RPBE run on diffusion of the Cu vacancy along the (101)[010] symmetric tilt grain boundary in θ-CuAl2 (remark: not checked against measurements; a lower structure of the clean boundary exists) finished: segregation energy relative to the same defect in bulk CuAl2 (negative = favourable) = -0.09 eV
HSE06-D3(BJ)//r2SCAN+rVV10 with a ωB97M-V cluster correction run on (101)-oriented SiO2 in the alpha-cristobalite phase with 4.9 surface F atoms per nm², etch step (*O)SiF3 + HCl(g) → *OH + SiClF3(g) (HCl breaking the last Si-O back bond; once the site has reacted with 2 HF), 1.63 nm² supercell (remark: not checked against measurements) finished: energy change on adsorption of the intact reactant (negative if bound) = -0.25 eV, net energy change from isolated reactants to isolated products = 0.50 eV, reaction energy from separated reactants to adsorbed products = 0.08 eV, desorption energy E_des of the volatile product = 0.42 eV
r2SCAN+rVV10 run on Hf-doped wurtzite Al0.75Sc0.25N with Hf on 6.25% of cation sites and charge-compensating vacancies on 2.08% of cation sites, (0001) film, -3% biaxial strain, one Al32Sc12Hf3N48 SQS, single-domain (remark: this method missed its lab check) finished: piezoelectric charge constant d33,f of a clamped film, perpendicular to the film plane = 6.93 pm/V
PBEsol run on Co (space group P63/mmc), free-standing 0.45 nm diameter [0001] nanowire, 6 atoms per repeat finished: largest local magnetic moment on any atom = 1.94 μ_B, summed site magnetic moments Σm_i per 6-atom cell = 11.64 μ_B
scalar-relativistic Hartree-Fock run on two-atom system of uncharged Na and Tc in free space, lowest state found, referenced to the free atoms (remark: not checked against measurements) finished: E_int at R = 0.5 Å = 948.1 eV, E_int at R = 0.6 Å = 519.9 eV, E_int at R = 0.7 Å = 305.9 eV, E_int at R = 0.8 Å = 194.9 eV, E_int at R = 0.9 Å = 129.8 eV, E_int at R = 1 Å = 87.55 eV
LC-ωPBE-D3(BJ)/SMD//B3LYP-D4 with no outer waters run on aqueous conversion of [Pb(C3H4N2)(OH)(H2O)2]⁺ (distorted seesaw, singlet, ligand bound by 1 ring N, protonated at ring N) to [Pb(C3H4N2)(OH)]⁺ (bent, singlet, ligand bound by 1 ring N, protonated at ring N), balanced by liquid water; ligand, in any protonation state: pyrazole (remark: not checked against measurements) finished: ΔG°(25 °C) = 3.0 kJ/mol
HISS run on V_O near the interface of SiO2 and Si3N4, with SiO2 on top, layer: amorphous SiO2, distance from interface 1: 0.4 Å, bonded atoms: 2 Si (remark: one site in one model; not converged with the cell's size; the same calculation in HSE06 missed its lab check) finished: effective correlation energy U for defect charge q = +1 = -0.54 eV
rev-vdW-DF2 run on surface decomposition of Mo(C6H6)* to Mo* + C6H6* over Mo(111) (remark: this method missed its lab check; the saddle has no imaginary mode on a rigid slab; an earlier saddle may be higher) finished: activation energy from the adsorbed reactant = 0.93 eV